First-principles data

In3Ga6As8Te (R3m) (far pair) was studied in BEEF-vdW (remark: doubtful: it includes the strain energy of another functional's geometry), where its defect–defect interaction energy (negative if attractive) equals 0.422 eV. In8MgSe7 (Cm) (close pair) was studied in DFT-LDA (remark: doubtful: it includes the strain energy of another functional's geometry), where its defect–defect interaction energy (negative if attractive) equals -0.888 eV. La2Ti13Se12 (C2/m) (far pair) was studied in optPBE-vdW (remark: doubtful: it includes the strain energy of another functional's geometry), where its defect–defect interaction energy (negative if attractive) equals -1.296 eV. Within HSE06 hybrid DFT, Ta4B7P (P6/mmm) (far pair) (remark: doubtful: it includes the strain energy of another functional's geometry) is found to have a defect–defect interaction energy (negative if attractive) of -1.372 eV. Zr2Ta2Se7S (P-3m1) (middle pair) was studied in vdW-DF3-opt1 (remark: doubtful: it includes the strain energy of another functional's geometry), where its defect–defect interaction energy (negative if attractive) equals 0.025 eV. Ag10 Al1 Au2 Sn3 (P4mm) (middle dopant pair) was studied in r2SCAN meta-GGA, where its defect–defect interaction energy (negative if attractive) equals 0.110 eV. F13 S1 Sr4 Zn3 (P1) (dopants far apart) was studied in r2SCAN meta-GGA (remark: doubtful: the reference from which the result counts may be unsound), where its defect–defect interaction energy (negative if attractive) equals -0.580 eV. Hg2 S1 Se5 Te2 Zn6 (P1) (dopants far apart) was studied in SCAN0 (remark: doubtful: it includes the strain energy of another functional's geometry), where its defect–defect interaction energy (negative if attractive) equals -0.095 eV. Within PBEsol+U, Gd2 Nb2 O7 P1 (P1) (dopants far apart) (remark: doubtful: it includes the strain energy of another functional's geometry) is found to have a defect–defect interaction energy (negative if attractive) of -1.862 eV. As13 Br2 La26 Te11 (P1) (dopants close together) was studied in DFT-LDA (remark: doubtful: it includes the strain energy of another functional's geometry), where its defect–defect interaction energy (negative if attractive) equals 0.068 eV. P1 S9 Se2 Ta2 W4 (P1) (middle dopant pair) was studied in HSE06+D3(BJ) (remark: doubtful: it includes the strain energy of another functional's geometry), where its defect–defect interaction energy (negative if attractive) equals -0.031 eV. Within r2SCAN+SOC, Ca2 In7 La4 Sn1 Sr2 (Cm) (dopants close together) (remark: doubtful: it includes the strain energy of another functional's geometry) is found to have a defect–defect interaction energy (negative if attractive) of 0.066 eV. Within optB88-vdW, Y12Pb2As7Sb7 (P-1) (close pair) (remark: doubtful: it includes the strain energy of another functional's geometry) is found to have a defect–defect interaction energy (negative if attractive) of -0.062 eV. Within r2SCAN+rVV10, Ti8FeCo7 (I4/mmm) (close pair) (remark: doubtful: it includes the strain energy of another functional's geometry) is found to have a defect–defect interaction energy (negative if attractive) of 0.014 eV. Ag4 Ge2 Hg2 P1 S7 (C2) (middle dopant pair) was studied in PET-OMAD-S (machine-learned potential), where its defect–defect interaction energy (negative if attractive) equals 0.137 eV. Bi2 Fe4 O8 S1 (Pm) (middle dopant pair) was studied in SevenNet-0 (machine-learned potential) (remark: not the ground state), where its defect–defect interaction energy (negative if attractive) equals -0.668 eV. Within PET-OMAD-S (machine-learned potential), Ti5NbNi6Ag3 (Cm) (close pair) (remark: doubtful) is found to have a defect–defect interaction energy (negative if attractive) of -0.001 eV. Within optPBE-vdW, In1 Ni3 Ru1 Si7 (Amm2) (middle dopant pair) (remark: doubtful: it includes the strain energy of another functional's geometry) is found to have a defect–defect interaction energy (negative if attractive) of -0.144 eV. Within DFT (PBEsol), As6 Cd1 Ga2 In5 Sb2 (Cm) (dopants far apart) (remark: doubtful) is found to have a defect–defect interaction energy (negative if attractive) of 0.027 eV. Mg7BeC16 (Immm) (far pair) was studied in HISS (remark: doubtful: it includes the strain energy of another functional's geometry), where its defect–defect interaction energy (negative if attractive) equals 1.644 eV. Cd9Se3Te5S (P31m) (middle pair) was studied in DFT (PBEsol), where its defect–defect interaction energy (negative if attractive) equals -0.066 eV. Within MS0, Al1 Ga6 In1 Sb8 (Pm) (middle dopant pair) (remark: doubtful: it includes the strain energy of another functional's geometry) is found to have a defect–defect interaction energy (negative if attractive) of 0.009 eV. Ca4 Ir4 O13 S1 (P1) (middle dopant pair) was studied in r2SCAN meta-GGA (remark: doubtful: the reference from which the result counts may be unsound), where its defect–defect interaction energy (negative if attractive) equals -0.393 eV. Within DFT (PBEsol), Mn3Al8CdSi (P1) (close pair) (remark: doubtful: the cells may be in different spin or electronic states, so their differences needn't come from the stated change) is found to have a defect–defect interaction energy (negative if attractive) of 0.197 eV.